Simulation summary

Formula & Functional & Result \\
\hline
trirutile-type Bi$_{2}$MgO$_{6}$ (101) on monoclinic TaON (100) & r²SCAN+rVV10 & interface separation energy 1.72 J m-2; shortest interatomic distance across the interface 1.88 angstrom; interface dipole -0.236 eV \\
trigonal Ta$_{2}$C (0001) on fcc Cu (111) & r²SCAN+rVV10 & interface separation energy 4.50 J m-2; shortest interatomic distance across the interface 2.50 angstrom; contact potential 0.128 eV \\